r²SCAN predicts that H interstitial in low-density amorphous InGaZnO4 (4.75 g/cm³) (q = -1, hydroxyl with O–Ga = 1.93 Å and O–In = 2.21 Å, next O at 2.91 Å from H) (remark: a learned potential made the glass; this method's wavenumbers just missed their lab check) has a harmonic O-H stretching frequency of 3784 cm-1, an O–H bond distance of 0.965 angstrom and a H Bader charge of 0.59 e.